Simulation summary

MoSi2 (space group I4/mmm), free-standing [100] nanowire (d = 0.46 nm), 4-atom Mo2Si2 repeat unit; r²SCAN (remark: not checked against measurements; magnetic here, unlike the bulk, perhaps spuriously); excess energy with respect to bulk at 0 K with metallic molybdenum as the reference for surplus atoms 1.821 eV per atom; 0 K surface excess energy per nominal area with a metallic Mo reservoir for off-stoichiometric atoms 2.52 J/m^2
Nb (space group Im-3m), free-standing 1.88 nm thick (110) film, 8 atomic layers; r²SCAN (remark: not checked against measurements); formation energy per atom relative to the parent bulk crystal at 0 K 0.266 eV per atom; excess energy normalized by the nominal surface area at 0 K 2.19 J/m^2
Ru2Si (space group Pnma), suspended (001)-oriented film, 0.62 nm in thickness,, 10-atomic-layer slab, Si-terminated on both sides, unrelaxed spacing of 0.24 Å to the subsurface Ru layer; RPBE on rescaled r²SCAN geometries (remark: not checked against measurements); E − E_bulk per atom (0 K, μ of excess atoms set to that of diamond-cubic Si) 0.431 eV per atom; 0 K surface excess energy per nominal area with a diamond-cubic silicon reservoir for off-stoichiometric atoms 1.60 J/m^2
TaAs (space group I4_1md), suspended (112)-oriented film, 0.67 nm in thickness,, thickness: 6 atomic layers, surfaces: nonequivalent, top termination: Ta; r²SCAN (remark: not checked against measurements; magnetic here, unlike the bulk, perhaps spuriously); formation energy per atom relative to the parent bulk crystal at 0 K 0.629 eV per atom; excess energy normalized by the nominal surface area at 0 K 1.96 J/m^2
NiSi2 (space group Fm-3m), free-standing 0.43 nm diameter [100] nanowire, 6 atoms per repeat, as Ni2Si4; r²SCAN (remark: not checked against measurements; partly reconstructed from the ideal cut); formation energy per atom relative to the parent bulk crystal at 0 K 1.377 eV per atom; excess energy normalized by the nominal surface area at 0 K 1.82 J/m^2
CoSi2 (space group Fm-3m), suspended (100)-oriented film, 1.77 nm in thickness,, 13 atomic layers, symmetric Si termination; RPBE on rescaled r²SCAN geometries (remark: not checked against measurements); E − E_bulk per atom (0 K, μ of excess atoms set to that of diamond-cubic Si) 0.146 eV per atom; 0 K surface excess energy per nominal area with a diamond-cubic silicon reservoir for off-stoichiometric atoms 1.62 J/m^2
AlPt (space group P2_13), free-standing [111] nanowire (d = 1.46 nm), 98-atom Al49Pt49 repeat unit; RPBE on rescaled r²SCAN geometries (remark: not checked against measurements); formation energy per atom relative to the parent bulk crystal at 0 K 0.431 eV per atom; excess energy normalized by the nominal surface area at 0 K 1.70 J/m^2
TiSi (space group Pnma), suspended (010)-oriented film, 1.09 nm in thickness,, 6-layer slab; r²SCAN (remark: not checked against measurements); formation energy per atom relative to the parent bulk crystal at 0 K 0.341 eV per atom; excess energy normalized by the nominal surface area at 0 K 2.02 J/m^2
RuSi (space group Pm-3m), suspended (111)-oriented film, 1.09 nm in thickness,, 13 atomic layers, symmetric Si termination; PBEsol on rescaled r²SCAN geometries (remark: not checked against measurements); E − E_bulk per atom (0 K, μ of excess atoms set to that of diamond-cubic Si) 0.229 eV per atom; 0 K surface excess energy per nominal area with a diamond-cubic silicon reservoir for off-stoichiometric atoms 1.63 J/m^2
Ag (space group Fm-3m), suspended (110)-oriented film, 0.44 nm in thickness,, 3-layer slab; RPBE on rescaled r²SCAN geometries (remark: not checked against measurements); formation energy per atom relative to the parent bulk crystal at 0 K 0.352 eV per atom; excess energy normalized by the nominal surface area at 0 K 0.68 J/m^2
NbAs (space group I4_1md), free-standing [110] nanowire (d = 1.29 nm), 36-atom Nb18As18 repeat unit; RPBE on rescaled r²SCAN geometries (remark: not checked against measurements; partly reconstructed from the ideal cut); formation energy per atom relative to the parent bulk crystal at 0 K 0.404 eV per atom; excess energy normalized by the nominal surface area at 0 K 1.16 J/m^2
Al2Cu (space group I4/mcm), suspended (100)-oriented film, 1.7 nm in thickness,, 17-atomic-layer slab with two Al-terminated surfaces, each cleaved 1.09 Å above the underlying Al layer; RPBE on rescaled r²SCAN geometries (remark: not checked against measurements); excess energy with respect to bulk at 0 K with metallic aluminum as the reference for surplus atoms 0.117 eV per atom; 0 K surface excess energy per nominal area with a metallic Al reservoir for off-stoichiometric atoms 1.07 J/m^2
Al3Sc (space group Pm-3m), free-standing 4.01 nm thick (111) film, 17 atomic layers; r²SCAN (remark: not checked against measurements); formation energy per atom relative to the parent bulk crystal at 0 K 0.071 eV per atom; excess energy normalized by the nominal surface area at 0 K 1.34 J/m^2
Pt (space group Fm-3m), free-standing [110] nanowire (d = 0.74 nm), 8-atom repeat unit; r²SCAN on rescaled PBEsol geometries (remark: not checked against measurements); formation energy per atom relative to the parent bulk crystal at 0 K 1.070 eV per atom; excess energy normalized by the nominal surface area at 0 K 2.09 J/m^2
AlNi (space group Pm-3m), free-standing [111] nanowire (d = 1.49 nm), 74-atom Al37Ni37 repeat unit; PBEsol on rescaled r²SCAN geometries (remark: not checked against measurements); formation energy per atom relative to the parent bulk crystal at 0 K 0.400 eV per atom; excess energy normalized by the nominal surface area at 0 K 2.04 J/m^2
TaN (space group P-6m2), free-standing [2-1-10] nanowire (d = 0.92 nm), 18-atom Ta9N9 repeat unit; PBEsol on rescaled r²SCAN geometries (remark: not checked against measurements); formation energy per atom relative to the parent bulk crystal at 0 K 1.019 eV per atom; excess energy normalized by the nominal surface area at 0 K 3.51 J/m^2
WSi2 (space group I4/mmm), free-standing [110] nanowire (d = 0.58 nm), 9-atom W3Si6 repeat unit; PBEsol on rescaled r²SCAN geometries (remark: not checked against measurements; partly reconstructed from the ideal cut); formation energy per atom relative to the parent bulk crystal at 0 K 1.394 eV per atom; excess energy normalized by the nominal surface area at 0 K 2.42 J/m^2
MoP (space group P-6m2), suspended (10-10)-oriented film, 1.68 nm in thickness,, thickness: 12 atomic layers, surfaces: nonequivalent, top termination: P; r²SCAN (remark: not checked against measurements); formation energy per atom relative to the parent bulk crystal at 0 K 0.244 eV per atom; excess energy normalized by the nominal surface area at 0 K 2.28 J/m^2
AlRh (space group Pm-3m), suspended (110)-oriented film, 0.42 nm in thickness,, 2-layer slab; r²SCAN (remark: not checked against measurements); formation energy per atom relative to the parent bulk crystal at 0 K 0.852 eV per atom; excess energy normalized by the nominal surface area at 0 K 2.18 J/m^2
NiSi (space group Pnma), suspended (010)-oriented film, 1.84 nm in thickness,, 11-layer slab; PBEsol on rescaled r²SCAN geometries (remark: not checked against measurements); formation energy per atom relative to the parent bulk crystal at 0 K 0.173 eV per atom; excess energy normalized by the nominal surface area at 0 K 2.14 J/m^2
Rh (space group Fm-3m), free-standing [111] nanowire (d = 0.8 nm), 24-atom repeat unit; r²SCAN (remark: not checked against measurements; magnetic here, unlike the bulk, perhaps spuriously); formation energy per atom relative to the parent bulk crystal at 0 K 1.174 eV per atom; excess energy normalized by the nominal surface area at 0 K 2.73 J/m^2
AlTi (space group P4/mmm), free-standing [100] nanowire (d = 0.45 nm), indices of the four-atom cell, 4 atoms per repeat, as Al2Ti2; RPBE on rescaled r²SCAN geometries (remark: not checked against measurements); formation energy per atom relative to the parent bulk crystal at 0 K 1.705 eV per atom; excess energy normalized by the nominal surface area at 0 K 1.89 J/m^2
W (space group Im-3m), free-standing 0.48 nm thick (100) film, 3 atomic layers; PBEsol on rescaled r²SCAN geometries (remark: not checked against measurements); formation energy per atom relative to the parent bulk crystal at 0 K 1.881 eV per atom; excess energy normalized by the nominal surface area at 0 K 4.54 J/m^2
WC (space group P-6m2), free-standing [2-1-10] nanowire (d = 1.21 nm), 32-atom W16C16 repeat unit; PBEsol on rescaled r²SCAN geometries (remark: not checked against measurements); formation energy per atom relative to the parent bulk crystal at 0 K 0.952 eV per atom; excess energy normalized by the nominal surface area at 0 K 4.45 J/m^2